First-principles data

Q: What does ωB97X-D3(BJ) give for the abstraction SiH2(CH3)2(g) + OH(g) → SiH2(CH2)(CH3)(g) + H2O(g)?
A: The newly formed O–H bond distance in product 2 is 0.96 Å, the O-H Mayer BO (bond formed, product 2) is 1.00 and the Hirshfeld charge on O in the second product is -0.33 e.

Q: What does ωB97X-D3(BJ) give for the gas-phase abstraction GeH4 + OH → GeH3 + H2O?
A: The newly formed O–H bond distance in product 2 is 0.96 Å, the O-H Mayer BO (bond formed, product 2) is 1.00 and the Hirshfeld charge on O in the second product is -0.33 e.

Task: estimate the ωB97X-D3(BJ) result for the gas-phase oxidative addition Pt(CH3)2 + CH3OH → PtH(CH3O)(CH3)2.
Answer: O···H separation in the product after cleavage of this bond 3.32 Å, O–H Mayer bond order in the product (broken bond) 0.06, newly formed Pt–O bond distance in the product 1.95 Å, Mayer bond order (MBO) of the newly formed Pt–O bond in the product 0.69, newly formed Pt–H bond distance in the product 1.53 Å and Mayer bond order (MBO) of the newly formed Pt–H bond in the product 0.84

Q: What does ωB97X-D3(BJ) give for the RhCl(CO)2···H2O precursor complex on the gas-phase oxidative-addition pathway to RhH(OH)Cl(CO)2 (singlet state)?
A: The O–H distance (bond broken in the reaction) is 0.98 Å, the bond order (Mayer) of the O–H bond broken on going from reactants to products is 0.91, the rhodium–oxygen distance for the bond that the reaction forms is 2.16 Å, the Rh–O Mayer BO (bond made in the reaction) is 0.35, the rhodium–hydrogen distance for the bond that the reaction forms is 2.44 Å and the Rh–H Mayer BO (bond made in the reaction) is 0.00.

Task: estimate the ωB97X-D3(BJ) result for the reactant complex of the gas-phase oxidative addition RhCp + CH3OH → RhH(CH3O)Cp (triplet state).
Answer: O–H distance (bond broken in the reaction) 0.96 Å, bond order (Mayer) of the O–H bond broken on going from reactants to products 0.96, rhodium–oxygen distance for the bond that the reaction forms 2.24 Å, Rh–O Mayer BO (bond made in the reaction) 0.20, rhodium–hydrogen distance for the bond that the reaction forms 2.76 Å and Rh–H Mayer BO (bond made in the reaction) 0.00

Task: estimate the ωB97X-D3(BJ) result for the gas-phase oxidative addition CoCp(CO) + H2O → CoHCp(OH)(CO).
Answer: O···H separation in the product after cleavage of this bond 2.36 Å, O–H Mayer bond order in the product (broken bond) 0.00, newly formed Co–O bond distance in the product 1.87 Å, Mayer bond order (MBO) of the newly formed Co–O bond in the product 0.95, newly formed Co–H bond distance in the product 1.45 Å and Mayer bond order (MBO) of the newly formed Co–H bond in the product 0.83

Q: What does ωB97X-D3(BJ) give for the gas-phase reaction Si(CH3)3(OCH3) + Si(O)(OSiH3)3 → Si(CH3)3(OCH2) + Si(OH)(OSiH3)3 (second reactant: a molecular model of a non-bridging oxygen, which is an Si-O radical; surface modeled: silica)?
A: The newly formed O–H bond distance in product 2 is 0.96 Å, the O-H Mayer BO (bond formed, product 2) is 0.93 and the Hirshfeld net atomic charge on the oxygen atom at the site of reaction in the second product is -0.31 e.

Task: estimate the ωB97X-D3(BJ) result for the reactant complex of the gas-phase oxidative addition MoCp(CO)(NO) + CH3OH → MoH(CH3O)Cp(CO)(NO) (singlet state).
Answer: O–H distance (bond broken in the reaction) 0.96 Å, bond order (Mayer) of the O–H bond broken on going from reactants to products 0.94, molybdenum–oxygen distance for the bond that the reaction forms 2.24 Å, Mo–O Mayer BO (bond made in the reaction) 0.30, molybdenum–hydrogen distance for the bond that the reaction forms 2.68 Å and Mo–H Mayer BO (bond made in the reaction) 0.00

Q: What does ωB97X-D3(BJ) give for the oxidative addition reaction Ru(C6H6) + H2O → RuH(C6H6)(OH) in the gas phase?
A: The O–H interatomic distance for the bond undergoing reaction in the second reactant is 0.96 Å, the Mayer's bond order for the reacting oxygen-hydrogen bond in the second-listed reactant is 1.00 and the charge on the oxygen centre in the second reactant by Hirshfeld partitioning is -0.33 e.

Task: estimate the PBE0-D3(BJ) result for gaseous SiCl3OH.
Answer: O-H internuclear distance 0.96 Å, Si-O internuclear distance 1.62 Å, minimum Si–Cl bond length 2.020 Å and maximum silicon–chlorine bond distance 2.03 Å

Task: estimate the ωB97X-D3(BJ) result for the reactant complex of the gas-phase oxidative addition Rh(C2H4)Cp + H2O → RhH(C2H4)Cp(OH) (singlet).
Answer: O–H distance (bond broken in the reaction) 0.97 Å, bond order (Mayer) of the O–H bond broken on going from reactants to products 0.96, rhodium–oxygen distance for the bond that the reaction forms 2.22 Å, Rh–O Mayer BO (bond made in the reaction) 0.28, rhodium–hydrogen distance for the bond that the reaction forms 2.65 Å and Rh–H Mayer BO (bond made in the reaction) 0.00

Q: What does ωB97X-D3(BJ) give for the TS of the oxidative addition Ru(C6H6)(g) + H2O(g) → RuH(C6H6)(OH)(g) (triplet PES)?
A: The distance between the O and H atoms of the bond being broken is 1.42 Å, the order of the breaking oxygen-hydrogen bond from Mayer analysis is 0.34, the length of the forming Ru–O bond is 2.08 Å, the Mayer bond index for the forming Ru-O bond is 0.55, the length of the forming Ru–H bond is 1.64 Å and the Mayer bond index for the forming Ru-H bond is 0.61.

Q: What does ωB97X-D3(BJ) give for the transition state of the gas-phase oxidative addition Rh(C2H4)Cp + CH3OH → RhH(C2H4)(CH3O)Cp (singlet path)?
A: The distance between the O and H atoms of the bond being broken is 1.46 Å, the order of the breaking oxygen-hydrogen bond from Mayer analysis is 0.28, the length of the forming Rh–O bond is 2.07 Å, the Mayer bond index for the forming Rh-O bond is 0.47, the length of the forming Rh–H bond is 1.56 Å and the Mayer bond index for the forming Rh-H bond is 0.62.